DFT results

Compound	Case	Method	Remark	Result
unsupported MgO(210) film (NaCl structure, Fm-3m, 16 cation layers)	2 by 1 cell, each surface having taken up 4 H2O for every 39 Å²	r²SCAN+rVV10	not checked against measurements	vertical distance from cation layer 1 to cation layer 2, counted from the surface and averaged over the upper and lower faces 0.911 angstrom; vertical distance from cation layer 2 to cation layer 3, counted from the surface and averaged over the upper and lower faces 0.979 angstrom; vertical distance from cation layer 3 to cation layer 4, counted from the surface and averaged over the upper and lower faces 0.921 angstrom; vertical distance from cation layer 4 to cation layer 5, counted from the surface and averaged over the upper and lower faces 0.938 angstrom; vertical distance from cation layer 5 to cation layer 6, counted from the surface and averaged over the upper and lower faces 0.933 angstrom; vertical distance from cation layer 6 to cation layer 7, counted from the surface and averaged over the upper and lower faces 0.940 angstrom
freestanding (211)-oriented antipolar Pbca Hf0.5Zr0.5O2 thin film with a thickness of 2 cation layers	indices defined for lattice constants 10.0, 5.2, 5.1 Å, hafnium and zirconium occupying alternate planes, nothing adsorbed	r²SCAN+rVV10	not checked against measurements; it may have no barrier to the lower form; only metastable	cation layer 1–2 spacing (numbering from the higher-E_vac side) 2.960 angstrom